Q: What does r2SCAN give for Nb2V3Ir (#194)?
A: The Fermi-level DOS projected onto Nb 4d orbitals (per eV per Nb atom) is 0.79, the Fermi-level DOS projected onto V 3d orbitals (per eV per V atom) is 0.94 and the Fermi-level DOS projected onto Ir 5d orbitals (per eV per Ir atom) is 0.63.